Computed values

| crystal | symmetry | case | method | remark | result |
|---|---|---|---|---|---|
| organosilicate glass (SiCOH) with CH2 as a quarter of its bridges (modelled as Si32C16O48H32) | - | one Kr atom | transition-state theory on r2SCAN on r2SCAN+rVV10 geometries | not checked against measurements; the glass is a bond-switching model; may hold only below about 10^5 Pa; uncertain by an order of magnitude or more; a real film may be far more permeable | log10 of the permeability coefficient in mol/(m·s·Pa) at infinite dilution and 25 °C, median over 5 simulation cells -34.2 |
| MoSi2 | #139 | C11b structure, uniaxial tension along [110], all other stress components relaxed | r2SCAN | - | initial modulus of elasticity 450 GPa |
| a-InGaZnO4 cooled at a rate of 270 × 10¹² K/s | - | Ga atom (bonded to 5 O; 2.93 Å from the defect) at interstitial H (charge -1; as H on metal; nearest metals Zn at 1.6 Å, In at 2.1 Å, Ga at 2.3 Å, Ga at 2.9 Å and Ga at 3.0 Å) | HSE06 on r2SCAN geometries | such values missed their lab check; a learned potential made the glass; usually not the lowest form at this charge | C_Q (e²qQ/h) of ⁷¹Ga 19.3 MHz |
| ruthenium at the Σ5 (310)[001] symmetric tilt grain boundary in fcc copper | - | X_Cu substitutional at the GB, distance to GB plane 3.3 Å, one X atom per 0.81 nm² | r2SCAN | this method missed its lab check | segregation energy ΔE_seg from a bulk Cu substitutional site (negative if bound) -0.01 eV |
| gas-phase dissociation Ru(allyl)I(CO) → Ru(allyl)(CO) + I | - | - | B2GP-PLYP-D3(BJ)//ωB97X-D3(BJ) | not checked against measurements | ΔE_diss(0 K) 3.13 eV |
| non-crystalline SiO2 with 4.1 surface OH groups per square nanometer | - | reaction O-[C4H12NSi]* + Mo(NtBu)2(NMe2)2 → O-Mo(NtBu)2(NMe2)* + [C4H12NSi]NMe2 (Mo(NtBu)2(NMe2)2 = bis(tert-butylimido)bis(dimethylamido)molybdenum) at a full inhibitor layer of bis(dimethylamino)dimethylsilane (bound by SiMe2(NMe2)2 + H* → SiC4H12N* + C2H7N; 2.1 per nm²), supercell area 1.45 nm², p_gas = 10 Pa | transition-state theory on rev-vdW-DF2//r2SCAN+rVV10 | not checked against measurements; from a constrained structure, not a true saddle; one patch of a glass that a learned potential made; the slab has a lower form; with estimated vibrations | base-10 logarithm of the unimolecular rate constant from the adsorbed state in s⁻¹ at 250 °C -13.8 |
| gaseous Sb(vinyl)3⁺ | - | doublet, rearranged, cation of: trivinylantimony | ωB97X-D3(BJ) | - | Sb Hirshfeld charge 0.50 e; Hirshfeld spin population on the Sb atom 0.52 |
| clean silicon (100) surface with p(2×2) dimer buckling | - | band of the rock of CH3 bonded to N (the 2nd highest in wavenumber of 3 such; one mode per cell) at the reacting site after the step SiMe3(NMe2) → SiMe3* + NMe2*, 1.2 nm² per periodic cell | rev-vdW-DF2 | the product may have lower forms | harmonic frequency 1116 cm-1 |